Compound & Symmetry & Method & Result \\
\hline
Zn7CuBa2 & P-4m2, #115 & r2SCAN & plasma frequency 4.41 eV; rms Fermi velocity 5.45 ×10⁵ m/s; resistivity times mean free path 15.1 ×10⁻¹⁶ Ω m²; lowest plasma frequency 3.80 eV; highest plasma frequency 4.69 eV; resistivity times mean free path along best axis 13.2 ×10⁻¹⁶ Ω m² \\
ZrAt2Cl & Cmcm, #63 & r2SCAN+rVV10 & plasma frequency 2.29 eV; rms Fermi velocity 6.13 ×10⁵ m/s; resistivity times mean free path 70.9 ×10⁻¹⁶ Ω m²; lowest plasma frequency 0.59 eV; highest plasma frequency 3.86 eV; resistivity times mean free path along best axis 28.7 ×10⁻¹⁶ Ω m² \\
SnAuNi & F-43m, #216 & r2SCAN & plasma frequency 7.66 eV; rms Fermi velocity 9.03 ×10⁵ m/s; resistivity times mean free path 7.61 ×10⁻¹⁶ Ω m² \\
Nb5In & Cmmm & r2SCAN & plasma frequency 4.21 eV; rms Fermi velocity 4.00 ×10⁵ m/s; resistivity times mean free path 11.8 ×10⁻¹⁶ Ω m²; lowest plasma frequency 3.65 eV; highest plasma frequency 4.95 eV; resistivity times mean free path along best axis 8.98 ×10⁻¹⁶ Ω m² \\